Mo(NH2)Br4* + H* → Mo(NH2)Br3* + HBr* on the Mo/N-terminated β-Mo2N(001) surface
functional: r2SCAN+rVV10//rev-vdW-DF2
remark: this method puts whole depositions too far uphill; may include the slab's own magnetism
reaction energy at infinite separation of the adsorbed species: 1.34 eV

amorphous oxide with a metal composition of In:Ga:Zn = 2:3:1, O atom (neighbours Ga at 1.83 Å (which has 4 O), Ga at 1.86 Å (4 O), Ga at 1.92 Å (5 O)), pristine structure from quench run 8, 1 eV line broadening, absolute energy scale set by the measured peak of ZnO
functional: r2SCAN with half a core hole
remark: not checked against measurements; a learned potential made the glass
oxygen K-edge photoabsorption cross section at peak 1 of 2: 1.46 Mb
maximum cross-section σ_max of O K-edge absorption peak 2 of 2: 0.66 Mb

bare Pd(111) slab, C atom (in CH3In; bonded to 3 H and In) of reacted InMe3 (split into CH3In (on Pd) and 2 × CH3 (on Pd)), θ = 0.95 nm⁻²
functional: r2SCAN ΔSCF on r2SCAN+rVV10 geometries
remark: not checked against measurements; other products may be lower
initial-state part of the C 1s shift (relative to C bonded to 3 H and In in gaseous InMe3, after adding the adsorbate-free surface's work function): 1.63 eV

W substituting for Si at the (011) twin boundary in MnP-type NiSi, 1.51 solute atoms per nm²
functional: r2SCAN
remark: not checked against measurements
segregation energy at the most favourable site relative to the corresponding bulk NiSi site, negative if bound: -0.05 eV

amorphous Al2O3 on amorphous SiO2, O atom (bonded to 3 Al at 1.77 to 1.86 Å; 2.4 Å from the defect's centre; 2.9 Å into the amorphous Al2O3 from the interface) at an O vacancy (charge -2; 5.2 Å into the amorphous Al2O3 from the interface) in a stack
functional: HSE06 ΔSCF
remark: atoms' shifts narrowly missed their lab check; one small model of the interface
ΔE_B(O 1s) referenced to the average line position inside the a-Al2O3 layer without the defect: -0.26 eV

reaction Ti(N(CH3)2)2(NH)Cl2* + H* → Ti(N(CH3)2)2(NH)Cl* + HCl* on N/Ti-terminated TiN(100)
functional: RPBE//rev-vdW-DF2
remark: the path's real top is probably higher; only an estimate, as no saddle converged; a reactant or product has no intact minimum
ΔE‡ from the separately adsorbed reactants: 2.03 eV

Rh (Fm-3m), random substitution of rhodium by germanium, concentration of 2.9 per 100 host sites
functional: PBEsol
typical spacing from one germanium atom to the closest other germanium atom: 4.17 Å
typical separation of Ge from its nearest Rh neighbour: 2.64 Å
typical spacing from one rhodium atom to the closest other rhodium atom: 2.66 Å

clean anatase TiO2(101) surface, ordered monolayer of the thiol C11H25NS (R-SH → RS* + H*, R = 11-aminoundecyl, H* on a surface anion), packing density 5.17 molecules/nm², 2 per supercell
functional: r2SCAN+rVV10 on rev-vdW-DF2 geometries
remark: this kind of calculation missed its lab check; such changes were mostly too negative; protons moved, so the layer isn't quite the equation's product
ΔΦ (vacuum level shift, no band bending): -1.19 eV

ordered Hf0.5Zr0.5O2 (Pc), complex formed by tantalum replacing hafnium and magnesium replacing hafnium, polar orthorhombic phase, Hf and Zr in alternate (001) planes, charge 0, spin 1/2, about C1 symmetry, nucleus: Zr with 7 O at 2.02 to 2.28 Å, 2.28 Å from the atom with the most spin
functional: PBEsol on HSE06 geometries
remark: the isotropic part lacks core polarization
⁹¹Zr dipolar hyperfine term T (A∥ = a_iso + 2T): 0.00 MHz

formation of [Mo(C2O4)(OH)2(H2O)2] from [Mo(OH)4(H2O)2] and C2H2O4 in aqueous solution with release of 2 H2O, ligand, in any protonation state: oxalate
functional: ωB97M-V/SMD//B3LYP-D4 with 12 explicit outer waters
remark: not checked against measurements, and ωB97M-V/SMD's mean absolute error on binding constants is 2.5 log units
log K_eq at 25 °C: 11.6
ΔG° of reaction at 25 °C: -66.3 kJ/mol

the reaction Ni(CH2CHCH2)2* → Ni(CH2CHCH2)(CH2CCH2)* + H* on Ni-terminated δ-Ni2Si(100) (axes b < a < c)
functional: rev-vdW-DF2
remark: this method missed its lab check
forward barrier E_a,fwd, referenced to the adsorbed reactant: 0.98 eV

amorphous oxide with a metal composition of In:Ga:Zn = 1:3:6, O atom (neighbours Zn at 1.87 Å (which has 4 O), Zn at 1.97 Å (4 O), Zn at 2.03 Å (4 O), In at 2.23 Å (5 O); 3.72 Å from the defect) at an O vacancy (charge +2; the missing O was bonded to 1 In and 3 Zn; nearest metals Zn at 2.0 Å, Zn at 2.0 Å, In at 2.4 Å, Zn at 2.5 Å and Zn at 2.9 Å), spectral broadening 1 eV, measured ZnO peak used as the energy calibration standard
functional: r2SCAN with half a core hole
remark: not checked against measurements; a learned potential made the glass
oxygen K-edge photoabsorption cross section at peak 1 of 4: 0.98 Mb
maximum cross-section σ_max of O K-edge absorption peak 2 of 4: 0.88 Mb
maximum cross-section of the 3rd of 4 peaks in the O K-edge absorption spectrum: 1.00 Mb
absolute height of the 4th of 4 oxygen K-edge XAS peaks: 0.54 Mb

amorphous oxide with a metal composition of In:Ga:Zn = 1:2:1, In atom (neighbours O at 2.09, 2.11, 2.15, 2.17 and 2.34 Å; nearest metal Ga at 3.04 Å; 4.83 Å from the defect) at an O vacancy with two H 2.4 and 2.7 Å away (charge +1; as H2; the missing O was bonded to 1 In, 1 Ga and 1 Zn; the metals nearest to the vacant site are Ga at 2.0 Å, Zn at 2.0 Å, In at 2.9 Å, Ga at 3.1 Å and Ga at 3.2 Å)
functional: r2SCAN
remark: not checked against measurements; a learned potential made the glass; this method's Ga and In couplings were 30 to 70% too small in two measured radicals; the isotropic part lacks core polarization; this form is never the stable one in HSE06
isotropic ¹¹⁵In HFCC: 115 MHz
A_min(¹¹⁵In) (hyperfine principal value of smallest magnitude): 114 MHz
¹¹⁵In HFCC (intermediate-magnitude principal component): 115 MHz
principal value of A(¹¹⁵In) with the largest magnitude: 117 MHz

F-saturated Si(111) (one F bonded to each top Si atom) after 10.4 F per nm² has been adsorbed, in-plane supercell area: 1.15 nm2
functional: r2SCAN+rVV10
remark: a rebuilt layer, which a real surface needn't reach; from a provisional projection
F-Si ICOHP (avg.), added F attached to 1 Si: -8.66 eV
mean BO(F–Si) by ICOBI, added F bonded to 1 Si: 0.68

amorphous InZnO_x (In/Zn = 1/5), Zn atom (bonded to 4 O; to 5 O without the defect; 3.91 Å from the defect) at an O vacancy (charge +2; the missing O was bonded to 4 Zn; nearest metals Zn at 2.0 Å, Zn at 2.1 Å, Zn at 2.3 Å, Zn at 2.5 Å and Zn at 3.3 Å)
functional: r2SCAN
remark: such values missed their lab check; a learned potential made the glass; includes a lasting rearrangement of the glass
⁶⁷Zn quadrupolar coupling constant C_Q: 21.4 MHz
electric field gradient asymmetry parameter: 0.83

a Si dangling bond (backed by three Si) near the interface of Al2O3 on Si(001), 0.5 Å into the Si from interface 2, the lower (001) face of Si against Al2O3, total charge 0, reaction: among the atoms of Si-Cl + H2O, a step that breaks Si-Cl, Al-O and O-H and forms Si-O, Al-Cl and O-H
functional: HSE06
remark: one path at one site in one model; a more direct path may be much lower; more than one step, with one saddle converged; not checked against measurements
TS energy vs. isolated neutral passivated site + H2O(g): 0.88 eV

β-Si3N4(0001) surface with 6.0 NH2/nm² and 6.0 NH/nm², reaction N-TaCl4* + N2H4 → N-TaCl3(NHNH2)* + HCl (co-reactant's ligand exchange; following N-H* + TaCl5 → N-TaCl4* + HCl; the grafted Ta is bonded to one N of the surface; one surface proton has also moved), computational cell spanning 1.50 nm^2
functional: HSE06-D3(BJ)//r2SCAN+rVV10 with a ωB97M-V cluster correction
remark: r2SCAN+rVV10 missed its lab check on barriers; a higher saddle may lie on the way; other bonds change too; the path ends above the lowest product, and the step's own rise may be far lower
effective activation barrier E_eff (maximum height of any state above any preceding state, desorption included): 2.26 eV

N1 Ta1 (Fm-3m), freestanding 0.88-nm-thick (100)-oriented thin film, number of atomic layers: 4, T: 300 K, transport axis: [011]
functional: PBEsol + non-self-consistent spin-orbit coupling on rescaled r2SCAN geometries
remark: not checked against measurements
ballistic conductance per unit width: 16.4 G₀/nm
Sharvin conductance per unit area: 1.46 ×10¹⁵ S/m²
conductance per unit cross section relative to bulk in the ballistic limit: 0.924
(σ/τ)/(σ/τ)_bulk at equal constant τ: 0.838

dissociation of adsorbed H2O into adsorbed OH and H on N(CH3)2-precovered Mo(110) (4.5 N(CH3)2 per nm²), periodic surface cell of 1.12 square nanometres
functional: optB88-vdW//rev-vdW-DF2
remark: not checked against measurements
reaction energy at infinite separation of the adsorbed species: -1.46 eV

amorphous In-Ga-Zn oxide (In:Ga:Zn = 2:1:2), In atom (with a share of the trapped electrons; neighbours O at 2.08, 2.15, 2.32, 2.33 and 2.47 Å; nearest metal In at 3.04 Å; 1.84 Å from the defect) at an O vacancy with one H 2.3 Å away (charge -1; as H on metal; the missing O was bonded to 2 In and 1 Zn; the metals nearest to the vacant site are In at 1.6 Å, In at 1.8 Å, Zn at 2.3 Å, Zn at 2.8 Å and Zn at 3.3 Å)
functional: r2SCAN
remark: a learned potential made the glass; metals trap two of the electrons, and in HSE06 such forms are almost never as stable as charge +1
increase in s-electron count within the atomic sphere relative to the same atom without the defect: 0.08

supported titanium cluster of 6 atoms on uncovered CoSi2(111) (Si-Co-Si trilayer-terminated), putative global minimum, unreacted with the surface
functional: RPBE
remark: the same calculation in r2SCAN+rVV10 missed its lab check; a much lower form may have been missed; a larger cell may hold a lower, longer shape; rests on an intact structure that is metastable against reacting with the surface; the flat form may be barely stable, or a saddle; the heaped form may be barely stable, or a saddle; the flat form isn't level
E_b/n relative to isolated adatoms (positive = attractive): -1.07 eV
energy to remove one atom from the cluster as an isolated adatom: -0.80 eV
energy per metal atom referenced to the bulk phase of the metal: -0.12 eV
mean adsorption energy per atom relative to free atoms (positive = exothermic): 4.94 eV
E_4 + E_2 − E_N (adsorbed clusters, N the total number of atoms): -0.93 eV

second reaction intermediate for cleaving the Si–N bond of Si(CH3)(OH)2–NHSiH3 (a cluster representing SiCN) with HF2⁻ and NH4⁺ in water, 3 further explicit waters, etchant at 1 mol/L, its parts already together, associative path; at this point: adduct
functional: B3LYP-D4/C-PCM
length of the Si–N bond to the leaving group: 2.173 Å
internuclear separation R(Si–F) of the new bond: 1.700 Å
angle of the new bond relative to the bond to the leaving group: 175 °

amorphous InGaO_x (In/Ga = 1/2), Ga atom (bonded to 5 O; 2.79 Å from the defect) at an O vacancy (charge +2; the missing O was bonded to 1 In and 2 Ga; nearest metals In at 2.4 Å, Ga at 2.5 Å, Ga at 2.6 Å, Ga at 2.8 Å and Ga at 3.2 Å)
functional: r2SCAN
remark: such values missed their lab check; a learned potential made the glass; includes a lasting rearrangement of the glass
⁷¹Ga quadrupole coupling C_Q (eQV_zz/h): -20.5 MHz
electric field gradient asymmetry parameter: 0.79

HfO2 + 6.25 at.% La (cation basis), orthorhombic Pbca, antipolar, with 1.56% of O sites empty to balance the dopant charge, in-plane lattice fixed to the polar phase's (111) plane at +2% biaxial strain, most stable orientation of this phase, one Hf30La2O63 special quasirandom structure
functional: LDA
remark: not checked against measurements
shortest pseudocubic lattice parameter: 5.048 Å
intermediate pseudocubic lattice constant: 5.065 Å
longest pseudocubic lattice parameter: 5.237 Å

B adatom on bare TiC(100)
functional: rev-vdW-DF2
remark: not checked against measurements
energy change on adsorbing an isolated atom on the surface (negative if bound): -5.491 eV

hydroxyl-covered (0001) face of alpha-Al2O3 bearing 15.3 bridged OH groups per square nanometre, adsorbed product of the step O-H* + Al(OiPr)3 → O-Al(OiPr)2* + iPrOH, θ = 0.73 nm⁻²
functional: r2SCAN on r2SCAN+rVV10 geometries
remark: the product may have lower forms
vacuum level (VL) shift due to the adsorbate, referenced to the adsorbate-free surface: 0.44 eV

H3PO4-mediated Si–N bond hydrolysis in Si(OH)3–N(CH3)2 (SiCN cluster model) in water, extra explicit waters: 3, etchant: 1 M, mechanism: associative
functional: r2SCAN-D4/SMD//B3LYP-D4
remark: this method missed its lab check; the change with temperature is unreliable; ωB97M-V's Si-N barriers are far below those from measured etch rates
log10 of the pseudo-first-order Eyring rate constant per bond in s⁻¹ at 80 °C and 1 mol/L etchant: 9.6
log10 of the pseudo-first-order Eyring rate constant per bond in s⁻¹ at 160 °C and 1 mol/L etchant: 10.3

amorphous InZnO_x (In/Zn = 1/3), O atom (bonded to 1 In and 3 Zn; 3.69 Å from the defect) at interstitial H (charge -1; as a hydroxyl; nearest metals Zn at 2.2 Å, Zn at 2.4 Å, Zn at 2.5 Å, Zn at 2.5 Å and Zn at 2.6 Å)
functional: r2SCAN
remark: such values missed their lab check; a learned potential made the glass; it may ionize in a larger cell; metals trap two of the electrons, and in HSE06 such forms are almost never as stable as charge +1
¹⁷O quadrupolar coupling constant C_Q: -0.95 MHz
electric field gradient asymmetry parameter: 0.36

surface reaction CHCOH_ads → CCOH_ads + H_ads on RuAl(110), Al/Ru termination
functional: rev-vdW-DF2
d(C–H) at the transition state for the bond being cleaved: 1.51 Å
ν‡ (magnitude of the imaginary frequency, fixed slab): 842 cm^-1
Bader charge on the adsorbate in the transition state (net): -0.71 e
zero-point vibrational energy correction to the forward reaction barrier: -0.15 eV

the reaction RuCl4* → RuCl3* + Cl* on Ru/Si-terminated CsCl-type RuSi(110) precovered with 12.3 H per nm², 0.97 nm² cell
functional: rev-vdW-DF2
remark: the saddle has no imaginary mode on a rigid slab; the layer rearranges into a higher form than its reference, and a lower one may exist
d(Ru–Cl) at the transition state for the bond being cleaved: 4.09 Å
Bader charge on the adsorbate in the transition state (net): -1.46 e
zero-point vibrational energy correction to the forward reaction barrier: -0.01 eV

amorphous Ga-Zn oxide (Ga:Zn = 5:1), O atom (neighbours Ga at 1.84 Å (which has 4 O), Ga at 1.86 Å (4 O), Zn at 1.99 Å (4 O)), defect-free, quenched sample 4
functional: LAK ΔSCF on r2SCAN geometries
remark: not checked against measurements; a learned potential made the glass
oxygen 1s core-level binding energy minus its mean value in the film without defects: 0.25 eV

In–As bond oxidation in InCl2(H2O)-AsH2 (InAs cluster model) by aqueous Br2, extra explicit H2O: 3, etchant: 1 mol/L, path: alternative to lowest found, mechanism: multistep oxidation
functional: r2SCAN-D4/SMD//B3LYP-D4
remark: this method missed its lab check; rough, as a constrained structure stands in for a saddle; the metal has fewer neighbors than in many solids, so may react far more easily than its film; the metal may hold too few waters; ωB97M-V's barriers on metals are below measured ones
ΔG‡ at 25 °C (maximum rise in G from the reactants or any prior minimum): 14.1 kJ/mol